Simulation summary

[DFT-r2SCAN] hexagonal TiP (10-11) [#194], top layer Ti, then P and, on the other side, top layer P, then Ti and P: mean surface energy = 1.61 J/m², mean tensile surface stress averaged over directions = 0.7 N/m
[r²SCAN+rVV10] monoclinic Cu2MgSiTe3S (11-1) [#8], top layer Cu, then Te and, on the other side, top layer Te, then Si: mean surface energy = 0.60 J/m², empty surface states below conduction bottom = 0.29 eV, mean tensile surface stress averaged over directions = 0.6 N/m
[DFT-r2SCAN] orthorhombic Ca2RhCuGa (011) [#44], top layer Ga, then Rh and, on the other side, top layer Cu, then Ca: mean surface energy = 0.96 J/m², mean tensile surface stress averaged over directions = 0.5 N/m
[DFT-r2SCAN] orthorhombic ScZrCo2Al (001) [#44], top layer half a plane of Sc, then Co2Al and, on the other side, top layer half a plane of Sc, then Zr: mean surface energy = 1.89 J/m², mean tensile surface stress averaged over directions = 2.3 N/m